rev-vdW-DF2 gives gaseous Li2(diglyme)(hfac)2(H2O) (from the crystal with space group P-1, 2 formula units per primitive cell, an ordered model of a disordered crystal) a lowest harmonic wavenumber of 8 cm-1.